Simulation summary

| Compound | Space group | Theory | Result |
|---|---|---|---|
| orthorhombic langbeinite-type K2Co2(SO4)3 | - | r²SCAN+U | energy offset ΔE to the next same-spin valence band 0.00 eV |
| CrFeGaC | P-3m1 | r2SCAN meta-GGA | net magnetization 0.00 μ_B/atom |